DFT results

amorphous Pd80Si20 with one Pd atom replaced by Bi, sample mean, one value per site / DFT-r2SCAN (remark: this method missed its lab check; a learned potential made the glass; some hops differ from the host atom's; sites were chosen for an easy hop of the host's atom) / activation energy of the vacancy hop relative to Pd's own (barrier difference less binding) -0.56 eV